First-principles data

In4B2P3As3 (space group P3m1) by r²SCAN => volume per atom 22 A^3/atom
C3H5NO2 (space group P-1) by r2SCAN+D3(BJ) => enthalpy of formation -0.5 eV atom⁻¹
GeSn2S4Se2 (space group C2/m) by r2SCAN+D3(BJ) => computed energy gap 1.0 eV
CsFe2P2 (space group I4/mmm) by PET-OMat-S (machine-learned potential) => modulus of rigidity (Hill average) 33.92 GPa, E_VRH 81.67 GPa, elastic stiffness coefficient c11 114.0 GPa, elastic stiffness coefficient c12 26.34 GPa, elastic stiffness coefficient c13 20.85 GPa, elastic stiffness coefficient c33 65.23 GPa
TiV3C3 (space group R3m), (0001)-plane biaxial strain: +3%, cell clamped out of plane by r2SCAN+rVV10 => near-Fermi-level density of states (DOS, window half-width ≈ 0.2 eV) 0.689 states/eV per atom
Cs2HI (space group P4/mbm), -0.5% biaxial strain parallel to (001) by PET-OMAD-S+D3(BJ) (machine-learned potential) => volume per atom 37 A^3/atom
CoSi2 (space group Pnnm) by PBEsol+DMFT => largest screened d-shell local moment in the paramagnetic phase 0.103 μB, largest equal-time local magnetic moment of any d shell 1.321 μB, quasiparticle mass enhancement factor m*/m_b 1.192
HfZr3S3Se5 (space group Cm), under +4.5% shear between [010] and [100] by LDA => computed minimum vertical band gap 0.387 eV
SrMg2Rh4Si4 (space group I-42m), under an applied pressure of 5 GPa by PET-OMat-S (machine-learned potential) => volume per atom 17 A^3/atom
CoRhAl5 (space group R3m) by GGA-PBEsol => volume per atom 14 A^3/atom
monoclinic AgCNS, uniaxial [100] strain of +1.5% by GW (G0W0@r2SCAN) => computed minimum vertical band gap 4.131 eV
HgZnSSe (space group R3m), -3% biaxial strain parallel to (0001) by GGA-PBEsol => lowest zone-centre optic mode frequency (negative when imaginary) 31.40 cm-1
ordered GaTe0.5Se0.5 (space group P63mc) by PET-OMat-S+D3(BJ) (machine-learned potential) => modulus of rigidity (Hill average) 16.44 GPa, E_VRH 41.27 GPa, elastic stiffness coefficient c11 77.46 GPa, elastic stiffness coefficient c12 21.33 GPa, elastic stiffness coefficient c13 8.82 GPa, elastic stiffness coefficient c33 38.61 GPa
SiC (space group P4122) by mTASK => computed energy gap 0.0 eV [experiment: SiC (α, P63mc): band gap 3.02 eV (indirect)]
Sr2BiSbO6 (space group R-3), under an applied pressure of 4 GPa by N12 => electron band mass 0.49 m_e
LaCrB4 (space group Cmmm) by r²SCAN => volume per atom 11 A^3/atom